* Au₃Cr₇O₁₂ (space group P-62m, #189): r2SCAN+U cell volume per atom 11.2 Å³ per atom
* TlNbO₂F₂ (space group Cm, #8): r2SCAN+rVV10 cell volume per atom 15.9 Å³ per atom